DFT results

B2 HfRh was studied in BEEF-vdW, where its net moment equals 0.00 μB per atom. B2 ScIr (space group Pm-3m) was studied in vdW-DF-cx, where its net moment equals 0.00 μB per atom.